We ran ωB97M-V/C-PCM//B3LYP-D4 on reaction of aqueous HF₂⁻ with the SiF₃–AsH₂ cluster (As-doped Si model) breaking the Si–As bond (3 extra explicit H2O, [etchant] = 1 M, associative alternative to the lowest pathway found) (remark: this method missed its lab check; rough, as a constrained structure stands in for a saddle) and found that its Gibbs energy barrier at 25 °C (largest rise from the reactants or any minimum reached first) is 39.8 kJ/mol.
We ran ωB97M-V/C-PCM//B3LYP-D4 on the Si–N bond-breaking reaction of Si(NH₂)₂(OH)-NH₂ (a cluster representing silicon nitride) with F⁻ and NH₄⁺ in water (explicit solvation by 3 extra waters, 1 molar etchant in preassociated form, associative channel) (remark: this method missed its lab check; ωB97M-V's Si-N barriers are far below those from measured etch rates) and found that its Gibbs energy barrier at 25 °C (largest rise from the reactants or any minimum reached first) is 39.9 kJ/mol and its log10 of the Eyring rate per bond in s⁻¹ (25 °C, 1 mol/L of preassociated etchant) is 5.8.
When the aqueous cleavage of the In-N bond of InF2(H2O)-NHIn(OH)2(H2O) (a cluster model of InN) by F⁻ (3 further explicit waters, etchant at 1 mol/L, a path on which the metal first binds the new group) is calculated with r²SCAN-D4/SMD//B3LYP-D4 (remark: this method missed its lab check; the metal has fewer neighbors than in many solids, so may react far more easily than its film; the metal may hold too few waters; ωB97M-V's barriers on metals are below measured ones; forms with a further bridge, which can be much lower, were left out), the Gibbs energy barrier at 25 °C (largest rise from the reactants or any minimum reached first) is 74.3 kJ/mol and the log10 of the Eyring rate per bond in s⁻¹ (25 °C, 1 mol/L of etchant) is -0.2.
We ran PBE0-D3(BJ)/SMD//B3LYP-D4 on the aqueous-phase Ge-H oxidation of GeH₃-H by H₂O₂ with NH₃ (extra explicit H2O: 3, etchant: 1 M and preassociated, oxidation: single-step) (remark: this method missed its lab check; B3LYP-D4 and ωB97M-V disagree, so the saddle may be misplaced; ωB97M-V's barriers for Ge and SiGe are far above those from measured etch rates) and found that its Gibbs energy barrier at 25 °C (largest rise from the reactants or any minimum reached first) is 134.3 kJ/mol and its log10 of the Eyring rate per bond in s⁻¹ (25 °C, 1 mol/L of preassociated etchant) is -10.7.
When Si–O bond cleavage in Si(C₂H₅)(CH₃)₂-OSiH₃ (silylated oxide or low-k film cluster model) by HF₂⁻ in aqueous solution (3 added explicit waters, c(etchant) = 1 mol/L, direct no-adduct path instead of the lowest path located) is calculated with ωB97M-V/SMD//B3LYP-D4 (remark: this method missed its lab check), the Gibbs energy barrier at 25 °C (largest rise from the reactants or any minimum reached first) is 86.8 kJ/mol.
When the aqueous oxidation of the Si-Si bond of SiH3-SiH3 (a cluster model of silicon) by Cl2 (3 further explicit waters, etchant at 1 mol/L, one-step oxidation) is calculated with r²SCAN-D4/SMD//B3LYP-D4 (remark: this method missed its lab check), the Gibbs energy barrier at 25 °C (largest rise from the reactants or any minimum reached first) is 77.8 kJ/mol and the log10 of the Eyring rate per bond in s⁻¹ (25 °C, 1 mol/L of etchant) is -0.8.
When Si–Si bond cleavage in the silicon cluster model SiH(OH)₂-SiH₃ by HF and H₃O⁺ in aqueous solution (extra explicit H2O: 3, etchant: 1 mol/L, preassociated, mechanism: associative, path: alternative to lowest found) is calculated with DLPNO-CCSD(T)/CBS//B3LYP-D4 plus ωB97M-V/SMD solvation (remark: this method missed its lab check), the Gibbs energy barrier at 25 °C (largest rise from the reactants or any minimum reached first) is 108.2 kJ/mol.
When the aqueous cleavage of the Si-N bond of Si(NHSiH₃)(OH)₂-NHSiH₃ (a cluster model of silicon nitride) by the HO₂⁻ anion with its O-O bond intact (with 3 extra explicit water molecules and 1 M etchant, via an associative route) is calculated with r²SCAN-D4/SMD//B3LYP-D4 (remark: this method missed its lab check; ωB97M-V's Si-N barriers are far below those from measured etch rates), the Gibbs energy barrier at 25 °C (largest rise from the reactants or any minimum reached first) is 53.9 kJ/mol and the log10 of the Eyring rate per bond in s⁻¹ (25 °C, 1 mol/L of etchant) is 3.4.